First-principles data

Within r2SCAN, the S interstitial (Sᵢ) in dimolybdenum carbide (Mo₂C) in Pbcn (S kicks out one C and occupies its site, S₂ partial pressure of 1 bar, neglecting compound formation) (remark: not checked against measurements; the lowest interstitial has a host atom off its site, which may take a high barrier to reach; in the undisturbed crystal it would dissolve less, bind to vacancies more strongly and perhaps move faster) is found to have a log10 of the sulfur solubility (atoms per host atom) at 100 °C of -37.6, a log10 of the sulfur solubility (atoms per host atom) at 400 °C of -23.1 and a log10 of the sulfur solubility (atoms per host atom) at 800 °C of -16.3.
Within r2SCAN, the S interstitial (Sᵢ) in rhodium aluminide (RhAl) in Pm3̄m (p(H₂S) = p(H₂) = 1 bar, assuming no compound formation) (remark: not checked against measurements; the small cell strains the interstitial, raising its energy) is found to have a log10 of the sulfur solubility (atoms per host atom) at 100 °C of -82.2, a log10 of the sulfur solubility (atoms per host atom) at 400 °C of -46.5 and a log10 of the sulfur solubility (atoms per host atom) at 800 °C of -29.8.
S trapped at a vacancy in Ti in P63/mmc (vacancies in equilibrium, under 1 bar each of H2S and H2, if no compound forms) was studied in r2SCAN (remark: not checked against measurements; beyond the dilute limit, so only a formal value), where its log10 of the sulfur solubility (atoms per host atom) at 100 °C equals 12.0, its log10 of the sulfur solubility (atoms per host atom) at 400 °C equals 5.9 and its log10 of the sulfur solubility (atoms per host atom) at 800 °C equals 3.2.
The S interstitial (Sᵢ) in tantalum nitride (TaN) in P6̄m2 (S kicks out one N and occupies its site, S₂ partial pressure of 1 bar, neglecting compound formation) was studied in PBEsol on rescaled r2SCAN geometries (remark: not checked against measurements; the small cell strains the interstitial, raising its energy), where its log10 of the sulfur solubility (atoms per host atom) at 100 °C equals -84.7, its log10 of the sulfur solubility (atoms per host atom) at 400 °C equals -49.2 and its log10 of the sulfur solubility (atoms per host atom) at 800 °C equals -32.7.